Computed values

## Hf2CoCu3Al2 (space group P3m1), Vac_Co×, supercell of 32 atoms
r2SCAN+rVV10 results
density of electronic states g(E) within roughly 0.4 eV on either side of the Fermi level: 0.467 states/eV per atom